DFT results

1. SiO2: α-quartz with 1 N and 3 H added, in charge state +1, structure 67cb7a: PBEsol energy referenced to the starting point -4.76 eV